{"compound": "Co23B6", "space_group": "Fm-3m", "system": "dilute O dopant on a B site", "method": "r2SCAN", "remark": "with a chemical potential of -0.57 eV for the replaced atom", "solution energy referenced to the solute's elemental chemical potential [eV]": -0.07}
{"compound": "rutile-type RuO2", "system": "isolated S solute atom", "method": "r2SCAN", "remark": "it replaces O; with a chemical potential of -1.79 eV for the replaced atom", "solution energy referenced to the solute's elemental chemical potential [eV]": 1.07}
{"compound": "Al7Cu2Co", "space_group": "P4/mnc", "system": "isolated Sn solute atom", "method": "r2SCAN", "remark": "it replaces Al; with a chemical potential of -0.07 eV for the replaced atom", "solution energy referenced to the solute's elemental chemical potential [eV]": 0.86}
{"compound": "NbP", "space_group": "I41md", "system": "isolated Si solute atom", "method": "r2SCAN", "remark": "it replaces P; with a chemical potential of -1.6 eV for the replaced atom", "solution energy referenced to the solute's elemental chemical potential [eV]": 0.19}
{"compound": "CaF2-type CoSi2", "system": "isolated Cr solute atom", "method": "r2SCAN", "remark": "it replaces Si; with a chemical potential of -0.25 eV for the replaced atom", "solution energy referenced to the solute's elemental chemical potential [eV]": 0.67}
{"compound": "luberoite (Pt5Se4)", "system": "isolated Al solute atom", "method": "r2SCAN", "remark": "it replaces Pt; with a chemical potential of -0.21 eV for the replaced atom", "solution energy referenced to the solute's elemental chemical potential [eV]": -1.08}
{"compound": "Ti4ON3", "space_group": "Pm-3m", "system": "isolated Si solute atom", "method": "r2SCAN", "remark": "it replaces Ti; with a chemical potential of -1.0 eV for the replaced atom", "solution energy referenced to the solute's elemental chemical potential [eV]": 2.83}
{"compound": "Au2Ag", "space_group": "Immm", "system": "isolated Cu solute atom", "method": "r2SCAN", "remark": "it replaces Ag; with a chemical potential of -0.12 eV for the replaced atom", "solution energy referenced to the solute's elemental chemical potential [eV]": 0.15}
{"compound": "Cr2B", "space_group": "Fddd", "system": "dilute Cu solute", "method": "r2SCAN", "remark": "it replaces Cr; with a chemical potential of 0.0 eV for the replaced atom", "solution energy referenced to the solute's elemental chemical potential [eV]": 1.20}
{"compound": "body-centered cubic W", "system": "isolated Rh solute atom", "method": "r2SCAN", "remark": "it replaces W", "solution energy referenced to the solute's elemental chemical potential [eV]": 1.08, "enthalpy of solution at saturation [eV]": 1.48, "solute misfit volume [Å³ per solute atom]": -1.5, "strongest solute–vacancy binding energy among neighboring sites [eV]": 0.67}
{"compound": "MoW", "space_group": "Fd-3m", "system": "isolated Sn solute atom", "method": "r2SCAN", "remark": "it replaces W; with a chemical potential of 0.0 eV for the replaced atom", "solution energy referenced to the solute's elemental chemical potential [eV]": 1.25}
{"compound": "Al3Mn2", "space_group": "P4132", "system": "isolated Sn solute atom", "method": "r2SCAN", "remark": "it replaces Al; with a chemical potential of -0.16 eV for the replaced atom", "solution energy referenced to the solute's elemental chemical potential [eV]": 1.12}
{"compound": "L12 Mn3Ge", "space_group": "Pm-3m", "system": "dilute Bi solute", "method": "r2SCAN", "remark": "it replaces Ge; with a chemical potential of -0.48 eV for the replaced atom", "solution energy referenced to the solute's elemental chemical potential [eV]": 1.27}
{"compound": "λ-Fe2W", "system": "isolated Mn solute atom", "method": "r2SCAN", "remark": "it replaces W; with a chemical potential of 0.0 eV for the replaced atom", "solution energy referenced to the solute's elemental chemical potential [eV]": -0.16}
{"compound": "Cu", "space_group": "Fm-3m", "system": "dilute Ag solute", "method": "r2SCAN", "remark": "it replaces Cu", "solution energy referenced to the solute's elemental chemical potential [eV]": 0.56, "enthalpy of solution at saturation [eV]": 0.56, "solute misfit volume [Å³ per solute atom]": 6.3, "strongest solute–vacancy binding energy among neighboring sites [eV]": 0.16}
{"compound": "Nb4Ni2N", "space_group": "Fd-3m", "system": "dilute Mn solute", "method": "r2SCAN", "remark": "it replaces Ni; with a chemical potential of -0.68 eV for the replaced atom", "solution energy referenced to the solute's elemental chemical potential [eV]": -0.11}
{"compound": "RhSr2O4", "space_group": "I4/mmm", "system": "isolated Pd solute atom", "method": "r2SCAN", "remark": "it replaces Rh; with a chemical potential of -1.28 eV for the replaced atom", "solution energy referenced to the solute's elemental chemical potential [eV]": -0.02}
{"compound": "Al", "space_group": "Fm-3m", "system": "dilute Mo solute", "method": "r2SCAN", "remark": "it replaces Al", "solution energy referenced to the solute's elemental chemical potential [eV]": -0.86, "enthalpy of solution at saturation [eV]": 0.74, "solute misfit volume [Å³ per solute atom]": -2.8, "strongest solute–vacancy binding energy among neighboring sites [eV]": -0.28}
{"compound": "body-centered cubic Mo", "system": "isolated In solute atom", "method": "r2SCAN", "remark": "it replaces Mo", "solution energy referenced to the solute's elemental chemical potential [eV]": 0.89, "enthalpy of solution at saturation [eV]": 0.97, "solute misfit volume [Å³ per solute atom]": 3.8, "strongest solute–vacancy binding energy among neighboring sites [eV]": 0.53}
{"compound": "CoFe2Ge", "space_group": "F-43m", "system": "isolated W solute atom", "method": "r2SCAN", "remark": "it replaces Ge; with a chemical potential of -0.03 eV for the replaced atom", "solution energy referenced to the solute's elemental chemical potential [eV]": 0.64}
{"compound": "MoGe2", "space_group": "Pnma", "system": "dilute Sn solute", "method": "r2SCAN", "remark": "it replaces Ge; with a chemical potential of -0.14 eV for the replaced atom", "solution energy referenced to the solute's elemental chemical potential [eV]": 0.47}
{"compound": "1T-VSe2", "system": "isolated Sr solute atom", "method": "r²SCAN+rVV10", "remark": "it replaces Se; with a chemical potential of -0.01 eV for the replaced atom", "solution energy referenced to the solute's elemental chemical potential [eV]": -3.11}
{"compound": "Pt2Si", "space_group": "I4/mmm", "system": "dilute Te solute", "method": "r2SCAN", "remark": "it replaces Si; with a chemical potential of -1.88 eV for the replaced atom", "solution energy referenced to the solute's elemental chemical potential [eV]": 1.40}
{"compound": "ε-Cu3Sn", "space_group": "Pmmn", "system": "dilute Mo solute", "method": "r2SCAN", "remark": "it replaces Cu; with a chemical potential of 0.0 eV for the replaced atom", "solution energy referenced to the solute's elemental chemical potential [eV]": 1.53}